At the r2SCAN meta-GGA level, an O atom (bonded to 1 In, 1 Ga and 2 Zn; 2.64 Å from the defect) at an O vacancy with one H 3.6 Å away (charge -1; as H on metal; the missing O was bonded to 2 In and 1 Zn; the metals nearest to the vacant site are Zn at 1.4 Å, Ga at 1.5 Å, In at 2.4 Å, Zn at 2.9 Å and Zn at 3.5 Å) in a-InGaZnO4 cooled at a rate of 3 × 10¹² K/s (remark: not checked against measurements; a learned potential made the glass; metals trap two of the electrons, and in HSE06 such forms are almost never as stable as charge +1; without the cell's charged background, about 0.2 eV higher per unit of positive charge; with the core hole its sign may differ) shows a ΔEB(O 1s, initial state) with respect to the pristine-film O average of 0.26 eV and a change in the atom's initial-state O 1s binding energy on introducing the defect of 0.08 eV.
According to r2SCAN meta-GGA, an O atom (bonded to 3 Ga; 2.81 Å from the defect) at interstitial H (charge -1; as a hydroxyl; nearest metals Ga at 2.3 Å, Ga at 2.6 Å, Ga at 2.7 Å, Zn at 3.0 Å and Ga at 3.2 Å) in non-crystalline Ga-Zn oxide of metal composition Ga:Zn = 5:1 (remark: not checked against measurements; a learned potential made the glass; metals trap two of the electrons; includes a lasting rearrangement of the glass; without the cell's charged background, about 0.2 eV higher per unit of positive charge; with the core hole its sign may differ) has a ΔEB(O 1s, initial state) with respect to the pristine-film O average of 0.71 eV and a change in the atom's initial-state O 1s binding energy on introducing the defect of -0.06 eV.
According to r2SCAN meta-GGA, an O atom (bonded to 3 Ga; 2.57 Å from the defect) at an O vacancy holding two H (charge 0; as two H on metals; the missing O was bonded to 3 Ga; nearest metals Ga at 2.0 Å, Ga at 2.1 Å, Ga at 2.5 Å, Ga at 3.4 Å and In at 3.5 Å) in non-crystalline In-Ga oxide of metal composition In:Ga = 1:5 (remark: not checked against measurements; a learned potential made the glass; with the core hole its sign may differ) has a ΔEB(O 1s, initial state) with respect to the pristine-film O average of 0.39 eV and a change in the atom's initial-state O 1s binding energy on introducing the defect of -0.39 eV.
According to r2SCAN meta-GGA, an O atom (bonded to 3 In and 1 Zn; 3.11 Å from the defect) at an O vacancy with one H 2.2 Å away (charge -1; as H on metal; the missing O was bonded to 2 In and 1 Zn; the metals nearest to the vacant site are Zn at 1.7 Å, In at 1.7 Å, In at 1.9 Å, Zn at 3.1 Å and Zn at 3.5 Å) in amorphous In-Zn oxide (In:Zn = 1:1) (remark: not checked against measurements; a learned potential made the glass; it may ionize in a larger cell; metals trap two of the electrons, and in HSE06 such forms are almost never as stable as charge +1; without the cell's charged background, about 0.2 eV higher per unit of positive charge; with the core hole its sign may differ) has a ΔEB(O 1s, initial state) with respect to the pristine-film O average of 0.06 eV and a change in the atom's initial-state O 1s binding energy on introducing the defect of -0.04 eV.
At the r2SCAN meta-GGA level, an O atom (bonded to 3 In and 1 Zn; 3.26 Å from the defect) at an O vacancy holding one H (charge +1; as H on metal; the missing O was bonded to 3 In; nearest metals In at 2.0 Å, In at 2.3 Å, In at 3.4 Å, In at 3.6 Å and In at 3.8 Å) in non-crystalline In-Zn oxide of metal composition In:Zn = 2:1 (remark: not checked against measurements; a learned potential made the glass; without the cell's charged background, about 0.2 eV higher per unit of positive charge; with the core hole its sign may differ) shows a ΔEB(O 1s, initial state) with respect to the pristine-film O average of -0.23 eV and a change in the atom's initial-state O 1s binding energy on introducing the defect of 0.02 eV.
At the r2SCAN meta-GGA level, an O atom (bonded to 3 Ga; 3.95 Å from the defect) at interstitial H (charge -1; as H on metal; nearest metals Ga at 1.7 Å, Zn at 1.8 Å, Ga at 2.2 Å, Zn at 3.0 Å and Ga at 3.1 Å) in non-crystalline Ga-Zn oxide of metal composition Ga:Zn = 2:1 (remark: not checked against measurements; a learned potential made the glass; usually not the lowest form at this charge; without the cell's charged background, about 0.2 eV higher per unit of positive charge; with the core hole its sign may differ) shows a ΔEB(O 1s, initial state) with respect to the pristine-film O average of 0.98 eV and a change in the atom's initial-state O 1s binding energy on introducing the defect of -0.10 eV.
At the r2SCAN meta-GGA level, an O atom (bonded to 1 In and 3 Zn; 3.36 Å from the defect) at an O vacancy (charge 0; the missing O was bonded to 2 In and 2 Zn; nearest metals In at 1.5 Å, Zn at 2.0 Å, In at 2.5 Å, Zn at 2.5 Å and Zn at 3.3 Å) in amorphous In-Zn oxide (In:Zn = 1:5) (remark: not checked against measurements; a learned potential made the glass; includes a lasting rearrangement of the glass; with the core hole its sign may differ) shows a ΔEB(O 1s, initial state) with respect to the pristine-film O average of 0.02 eV and a change in the atom's initial-state O 1s binding energy on introducing the defect of 0.06 eV.
According to r2SCAN meta-GGA, an O atom (bonded to 2 In and 2 Zn; 2.49 Å from the defect) at an O vacancy with one H 2.6 Å away (charge -1; as H on metal; the missing O was bonded to 1 In, 1 Ga and 2 Zn; the metals nearest to the vacant site are Ga at 1.6 Å, In at 1.7 Å, Zn at 2.2 Å, Zn at 2.3 Å and Zn at 3.6 Å) in amorphous phase of In-Ga-Zn-O with 2:1:1 cation stoichiometry (remark: not checked against measurements; a learned potential made the glass; metals trap two of the electrons, and in HSE06 such forms are almost never as stable as charge +1; without the cell's charged background, about 0.2 eV higher per unit of positive charge; with the core hole its sign may differ) has a ΔEB(O 1s, initial state) with respect to the pristine-film O average of 0.01 eV and a change in the atom's initial-state O 1s binding energy on introducing the defect of 0.14 eV.
At the r2SCAN meta-GGA level, an O atom (neighbours Ga at 1.80 Å (which has 4 O), Ga at 2.00 Å (5 O), In at 2.15 Å (6 O); 3.67 Å from the defect) at an O vacancy holding one H (charge -1; as H on metal; the missing O was bonded to 1 In, 2 Ga and 1 Zn; nearest metals Ga at 1.7 Å, Zn at 2.1 Å, In at 2.3 Å, Ga at 2.6 Å and Ga at 3.4 Å) in amorphous phase of In-Ga-Zn-O with 1:4:1 cation stoichiometry (remark: not checked against measurements; a learned potential made the glass; metals trap two of the electrons, and in HSE06 such forms are almost never as stable as charge +1; includes a lasting rearrangement of the glass; without the cell's charged background, about 0.2 eV higher per unit of positive charge; with the core hole its sign may differ) shows a ΔEB(O 1s, initial state) with respect to the pristine-film O average of -0.49 eV and a change in the atom's initial-state O 1s binding energy on introducing the defect of -0.64 eV.
According to r2SCAN meta-GGA, an O atom (bonded to 2 In and 2 Ga; 2.97 Å from the defect) at interstitial H (charge +1; as a hydroxyl; nearest metals Ga at 2.4 Å, Ga at 2.5 Å, In at 2.6 Å, In at 2.6 Å and In at 2.7 Å) in non-crystalline In-Ga oxide of metal composition In:Ga = 1:1 (remark: not checked against measurements; a learned potential made the glass; without the cell's charged background, about 0.2 eV higher per unit of positive charge; with the core hole its sign may differ) has a ΔEB(O 1s, initial state) with respect to the pristine-film O average of -0.13 eV and a change in the atom's initial-state O 1s binding energy on introducing the defect of -0.04 eV.
According to r2SCAN meta-GGA, an O atom (bonded to 3 Ga; 3.97 Å from the defect) at interstitial H (charge +1; as a hydroxyl; nearest metals Ga at 2.5 Å, Zn at 2.5 Å, Zn at 2.8 Å, Ga at 3.0 Å and Zn at 3.3 Å) in non-crystalline Ga-Zn oxide of metal composition Ga:Zn = 1:2 (remark: not checked against measurements; a learned potential made the glass; includes a lasting rearrangement of the glass; without the cell's charged background, about 0.2 eV higher per unit of positive charge; with the core hole its sign may differ) has a ΔEB(O 1s, initial state) with respect to the pristine-film O average of 0.35 eV and a change in the atom's initial-state O 1s binding energy on introducing the defect of 0.02 eV.
According to r2SCAN meta-GGA, an O atom (bonded to 4 In; 3.71 Å from the defect) at an O vacancy with one H 3.2 Å away (charge -1; as H on metal; the missing O was bonded to 1 In, 1 Ga and 1 Zn; the metals nearest to the vacant site are In at 1.7 Å, In at 2.0 Å, In at 2.3 Å, Zn at 2.3 Å and Zn at 3.7 Å) in amorphous In-Ga-Zn oxide (In:Ga:Zn = 5:1:6) (remark: not checked against measurements; a learned potential made the glass; the structure isn't a minimum in HSE06; metals trap two of the electrons, and in HSE06 such forms are almost never as stable as charge +1; without the cell's charged background, about 0.2 eV higher per unit of positive charge; with the core hole its sign may differ) has a ΔEB(O 1s, initial state) with respect to the pristine-film O average of 0.47 eV and a change in the atom's initial-state O 1s binding energy on introducing the defect of -0.17 eV.
At the r2SCAN meta-GGA level, an O atom (bonded to 2 In and 1 Ga; 3.97 Å from the defect) at an O vacancy (charge +2; the missing O was bonded to 2 In and 1 Ga; nearest metals In at 2.0 Å, Ga at 2.1 Å, In at 2.7 Å, Zn at 3.1 Å and Ga at 3.1 Å) in amorphous phase of In-Ga-Zn-O with 4:1:1 cation stoichiometry (remark: not checked against measurements; a learned potential made the glass; without the cell's charged background, about 0.2 eV higher per unit of positive charge; with the core hole its sign may differ) shows a ΔEB(O 1s, initial state) with respect to the pristine-film O average of -0.35 eV and a change in the atom's initial-state O 1s binding energy on introducing the defect of -0.16 eV.
According to r2SCAN meta-GGA, an O atom (bonded to 4 In; 3.26 Å from the defect) at an O vacancy holding two H (charge +2; as one H on metal and a hydroxyl; the missing O was bonded to 4 In; nearest metals In at 2.1 Å, In at 2.5 Å, In at 2.6 Å, In at 3.1 Å and In at 3.7 Å) in amorphous phase of In-Ga-Zn-O with 3:1:1 cation stoichiometry (remark: not checked against measurements; a learned potential made the glass; without the cell's charged background, about 0.2 eV higher per unit of positive charge; with the core hole its sign may differ) has a ΔEB(O 1s, initial state) with respect to the pristine-film O average of 0.35 eV and a change in the atom's initial-state O 1s binding energy on introducing the defect of -0.07 eV.
According to r2SCAN meta-GGA, an O atom (of a hydroxyl; neighbours In at 2.19 Å (which has 6 O), In at 2.20 Å (4 O); H at 0.992 Å; 0.99 Å from the defect) at interstitial H (charge -1; as a hydroxyl; nearest metals In at 2.7 Å, In at 2.8 Å, In at 2.8 Å, In at 3.0 Å and In at 3.0 Å) in amorphous phase of In-Ga-Zn-O with 10:1:1 cation stoichiometry (remark: not checked against measurements; a learned potential made the glass; metals trap two of the electrons, and in HSE06 such forms are almost never as stable as charge +1; includes a lasting rearrangement of the glass; without the cell's charged background, about 0.2 eV higher per unit of positive charge; with the core hole its sign may differ) has a ΔEB(O 1s, initial state) with respect to the pristine-film O average of -0.07 eV and a change in the atom's initial-state O 1s binding energy on introducing the defect of -0.72 eV.
At the r2SCAN meta-GGA level, an O atom (bonded to 3 In; 3.21 Å from the defect) at an O vacancy (charge 0; the missing O was bonded to 3 In and 1 Ga; nearest metals In at 1.7 Å, In at 2.0 Å, Ga at 2.4 Å, In at 2.7 Å and In at 3.6 Å) in non-crystalline In-Ga oxide of metal composition In:Ga = 3:1 (remark: not checked against measurements; a learned potential made the glass; with the core hole its sign may differ) shows a ΔEB(O 1s, initial state) with respect to the pristine-film O average of -0.53 eV and a change in the atom's initial-state O 1s binding energy on introducing the defect of 0.07 eV.